Calculated properties

crystal  system  method  remark  result
aqueous-phase Si-O bond-breaking reaction between the H2F3⁻ anion and Si(OH)2F-OH  extra explicit waters: 3, etchant: 1 M, mechanism: associative  ωB97M-V/C-PCM//B3LYP-D4  this method missed its lab check  relative Gibbs energy of the pre-reactive complex (25 °C, separated reactants as zero) 6.0 kJ mol⁻¹; ΔG‡(TS1) vs. separated reactants (Si–F formation, 25 °C) 33.1 kJ mol⁻¹; ΔG for forming the first intermediate, an adduct, from the separate reactants at 25 °C 7.9 kJ mol⁻¹; ΔG(TS2, 3 H transfers) vs. separated reactants at 25 °C 30.3 kJ mol⁻¹; ΔG of the second intermediate vs. separated reactants (adduct, 25 °C) 14.0 kJ mol⁻¹; ΔG(TS3, Si–O cleavage) vs. separated reactants at 25 °C 16.9 kJ mol⁻¹
Si-O bond breaking in SiH(CH3)2-OSiH3 by water attack in aqueous solution, as a cluster model of a silylated oxide or low-k film  microsolvated by 3 additional waters, in pure water, direct adduct-free channel  DLPNO-CCSD(T)/CBS//B3LYP-D4 plus ωB97M-V/SMD solvation  this method missed its lab check  relative Gibbs energy of the pre-reactive complex (25 °C, separated reactants as zero) 26.4 kJ mol⁻¹; Gibbs free energy of the transition state (Si–O formation, Si–O cleavage and 4 H transfers) relative to the separated reactants at 25 °C 135.6 kJ mol⁻¹; Gibbs energy ΔG of the post-reactive complex relative to the reactants at infinite separation (25 °C) 33.9 kJ mol⁻¹
Si–Si bond oxidation by H2SO5 in water at a SiH2-Si edge site of the H-capped Si10 cage cluster modeling Si(100)  3 additional explicit water molecules, 1 M preassociated etchant, single-step oxidation  LC-ωPBE-D3(BJ)/SMD//B3LYP-D4  this method missed its lab check  relative Gibbs energy of the pre-reactive complex (25 °C, separated reactants as zero) 30.4 kJ mol⁻¹; Gibbs energy of the transition state relative to the separated reactants (2 Si-O bonds form, Si-Si breaks, O-O breaks and 2 H transfers, 25 °C) 160.5 kJ mol⁻¹; Gibbs energy ΔG of the post-reactive complex relative to the reactants at infinite separation (25 °C) -438.4 kJ mol⁻¹
aqueous-phase attack of the HF2⁻ ion that cleaves the Si–N bond of SiF3-NHSiH3 (a cluster representing silicon nitride)  extra explicit waters: 6, etchant: 1 M, mechanism: associative  ωB97M-V/C-PCM//B3LYP-D4  this method missed its lab check  relative Gibbs energy of the pre-reactive complex (25 °C, separated reactants as zero) 42.7 kJ mol⁻¹; ΔG for forming the first intermediate, an adduct, from the separate reactants at 25 °C 11.2 kJ mol⁻¹; ΔG(TS2, 4 H transfers) vs. separated reactants at 25 °C 19.9 kJ mol⁻¹; ΔG of the second intermediate vs. separated reactants (adduct, 25 °C) 10.4 kJ mol⁻¹; ΔG(separated reactants → TS3) at 25 °C with 2 H transfers in TS3 11.4 kJ mol⁻¹; Int3 adduct free energy vs. free reactants (25 °C) -5.6 kJ mol⁻¹
Ti–O bond cleavage in Ti(OH)3-OTi(OH)3 (a cluster model of TiO2) by OH⁻ in aqueous solution  no further explicit waters, etchant at 1 mol/L, hydrolysis  ωB97M-V/C-PCM//B3LYP-D4  this method missed its lab check; includes the metal's uptake of water; the metal may hold too few waters; with so few waters the separated reactants lie too high, so the etchant seems too reactive; forms with a further bridge, which can be much lower, were left out  relative Gibbs energy of the pre-reactive complex (25 °C, separated reactants as zero) -124.1 kJ mol⁻¹; G(TS) − ΣG(isolated reactants) for Ti–O bond cleavage at 25 °C -93.3 kJ mol⁻¹; Gibbs energy ΔG of the post-reactive complex relative to the reactants at infinite separation (25 °C) -97.2 kJ mol⁻¹
H3O⁺-assisted hydrolysis of Sc(OH)2(H2O)–NHSc(OH)2(H2O) (a cluster mimicking ScN) at the Sc–N bond in water  1 M etchant, +3 explicit H2O, hydrolytic cleavage  LC-ωPBE-D3(BJ)/SMD//B3LYP-D4  this method missed its lab check; includes the metal's uptake of water; the metal may hold too few waters; forms with a further bridge, which can be much lower, were left out  relative Gibbs energy of the pre-reactive complex (25 °C, separated reactants as zero) -115.2 kJ mol⁻¹; Gibbs energy of the transition state relative to the separated reactants (Sc-N breaks and 2 H transfers, 25 °C) -61.5 kJ/mol; Gibbs energy ΔG of the post-reactive complex relative to the reactants at infinite separation (25 °C) -167.9 kJ mol⁻¹
aqueous cleavage of the Si-O bond of Si(OH)3-OSO2OH (a cluster model of SiO2 in sulfuric acid) by H2PO4⁻  extra explicit waters: 3, etchant: 1 M, mechanism: associative  LC-ωPBE-D3(BJ)/SMD//B3LYP-D4  this method missed its lab check  relative Gibbs energy of the pre-reactive complex (25 °C, separated reactants as zero) -66.4 kJ mol⁻¹; ΔG‡(TS1) vs. separated reactants (Si–O formation, 25 °C) -38.4 kJ mol⁻¹; free energy of the adduct intermediate relative to the isolated reactants at 25 °C -59.6 kJ mol⁻¹; ΔG_TS2 relative to the free reactants (Si-O breaking, T = 25 °C) -42.7 kJ mol⁻¹; Gibbs energy ΔG of the post-reactive complex relative to the reactants at infinite separation (25 °C) -94.2 kJ mol⁻¹
aqueous Si-N bond scission in Si(OSiH3)2(NH2)-NHSiH3, a silicon oxynitride cluster, by HF in the presence of HCl  3 additional explicit water molecules, 1 M preassociated etchant, associative pathway  ωB97M-V/SMD//B3LYP-D4  this method missed its lab check  relative Gibbs energy of the pre-reactive complex (25 °C, separated reactants as zero) -18.7 kJ mol⁻¹; free energy of TS1 (Si–F formation with H transfer) relative to the isolated reactants at 25 °C -6.4 kJ mol⁻¹; ΔG for forming the first intermediate, an adduct, from the separate reactants at 25 °C -42.0 kJ mol⁻¹; ΔG‡(TS2, H transfer) measured from the separated reactants at 25 °C -40.7 kJ mol⁻¹; ΔG of the second intermediate vs. separated reactants (adduct, 25 °C) -56.2 kJ mol⁻¹; Gibbs free energy of TS3 (Si-O bond formation) relative to the separated reactants at 25 °C -46.2 kJ mol⁻¹